PBEsol predicts that Ge3Si [P-6m2] (+1% uniaxial strain along [0001]) has a volume of 22.3 A^3/atom.
HSE06@PBE predicts that CaGeMg [F$\bar{4}$3m, #216] (biaxially strained by -3% in the (111) plane, cell otherwise fixed) has a computed band gap of 1.08 eV.
LDA (VWN) predicts that LuO$_3$Sb [R$\bar{3}$, #148] has a m$_h$* (harmonic average over directions) of 5.652 m0.
r2SCAN predicts that FeHf$_2$NaO$_6$ [Amm2, #38] (remark: not the ground state) has a magnetic moment per atom of 0.50 μ_B/atom.
PET-MAD-S 1.6 (machine-learned potential) predicts that HfN$_4$NbTi$_2$ [P4mm, #99] has a lowest optical phonon frequency at Γ (imaginary shown as negative) of 85.42 cm⁻¹.
r2SCAN predicts that Al$_7$As$_6$P [R3, #146] has a computed E$_g$ (direct) of 2.369 eV.
HSE06@PBE gives Pt2TlS3 [P-3m1] (+1.5% biaxial strain in the (0001) plane) a computed band gap of 1.59 eV.
PBEsol predicts that O$_8$Si$_3$Ti [R3m, #160] has a density ρ of 1.923 g/cm^3, an average nearest-neighbour interatomic distance of 1.628 Å, a unit-cell edge length a of 5.375 Å, a c of 26.92 Å and an average nearest-neighbor distance at the 4-coordinate Ti site of 1.779 Å.
HSE06@PBE gives AlAs$_2$Ga$_2$P [Imm2, #44] a computed E$_g$ (direct) of 2.171 eV.
PBEsol predicts that SrPdO2 [P4/mmm] has a formation enthalpy of -1.67 eV per atom.
r2SCAN predicts that Ge$_2$NiPt$_2$ [Amm2, #38] (+0.5% uniaxial strain parallel to [100]) has a N(E) within ~0.2 eV of E$_F$ of 0.413 states/eV per atom.
PBE gives hollandite-type Ir$_4$KO$_8$ [I4/m, #87] ([001] axis strained by +2%, remaining dimensions unchanged) (remark: doubtful: the average over energy may be far from the value at the Fermi level itself, and can even change the other way) a N(E) within ~0.4 eV of E$_F$ of 0.549 states/eV per atom.
r2SCAN gives TaMoSe2Te2 [P3m1] (+2.4% biaxial strain in the (0001) plane) a N(E) within ~0.2 eV of E$_F$ of 0.488 states/eV per atom.
rigid-ion Morse (force field) gives BaO$_9$Sr$_2$Zr$_3$ [P4/mmm, #123] a volume of 14.5 A^3/atom.
MACE-MPA-0 (machine-learned potential) predicts that TiVFe2 [P4/mmm] (+3.6% uniaxial strain along [001]) has a volume of 12.5 A^3/atom.
PBEsol predicts that CrMnSi$_2$ [Pmn2$_1$, #31] (in the unit cell of TiMnSi$_2$) has a magnetic moment per atom of 0.73 μ_B/atom.
LDA predicts that AsBi$_5$Se$_3$Te$_3$ [P3m1, #156] (remark: doubtful: the gap is so narrow that the bands may be inverted) has an electron effective mass of 0.32 m0.
rev-vdW-DF2 predicts that Ba$_3$SeTe$_2$ [P$\bar{6}$m2, #187] has a formation enthalpy of -1.86 eV per atom.
RPBE gives HfN$_4$Zr$_3$ [P4/mmm, #123] (under biaxial strain of -2.4% in the (001) plane) (remark: doubtful: it includes the strain energy of another functional's geometry) an E$_{strain}$ of 42.12 meV/atom.
rev-vdW-DF2 gives Bi2FeAlO6 [Pmm2] (+2% biaxial strain in the (001) plane, other dimensions held) (remark: not the ground state) an average nearest-neighbour interatomic distance of 1.961 Å, a shortest Bi–neighbor distance in the first coordination shell of 2.331 Å and a maximum first-shell bond length around bismuth of 2.336 Å.
PBE+D3(BJ) gives MoSe$_3$TeW [P3m1, #156] a volume of 20.8 A^3/atom.
SevenNet-0 (machine-learned potential) predicts that AgNi [R$\bar{3}$m, #166] has a formation enthalpy of 0.27 eV per atom.
r2SCAN gives WNbS2Se2 [P3m1] (remark: doubtful: it includes the strain energy of another functional's geometry) a formation enthalpy of -0.92 eV per atom.
PET-OMat-S (machine-learned potential) gives AgGeLiS$_3$ [P2$_1$, #4] (under biaxial strain of +2% in the (001) plane) an E$_{strain}$ of 3.522 meV/atom and an average in-plane normal stress (+ tensile, − compressive) of 1.264 GPa.
PBE+U gives Cs$_4$Mn$_2$O$_5$ [Cm, #8] a magnetic moment per atom of 0.73 μ_B/atom.
PBE gives AlInN$_5$Sc$_3$ [Imm2, #44] (under biaxial strain of -0.75% in the (001) plane) an E$_{strain}$ of 1.870 meV/atom and an average in-plane normal stress (+ tensile, − compressive) of -3.364 GPa.
HSE06@PBE predicts that O$_4$SiSn [P321, #150] has a computed band gap of 4.14 eV.
PBEsol predicts that C$_6$Si$_5$V [P3m1, #156] (ferromagnetic (10$\bar{1}$0) planes stacked antiferromagnetically) has a density ρ of 3.457 g/cm^3 and an average nearest-neighbour interatomic distance of 1.892 Å.
PBE+D3 predicts that GaInO$_2$ [R3m, #160] (remark: doubtful: the gap is so narrow that the bands may be crossed or inverted) has a computed band gap of 0.14 eV.
MACE-MPA-0+D3(BJ) (machine-learned potential) predicts that 2H-WSSe [P63mc] has a volume of 19.5 A^3/atom.
r2SCAN gives O$_8$Si$_3$Sn [C2/m, #12] an average nearest-neighbor distance at the 6-coordinate Sn site of 2.012 Å.
r2SCAN gives a 2D sheet of BaBi$_2$Te$_4$ an electron affinity χ of 4.57 eV.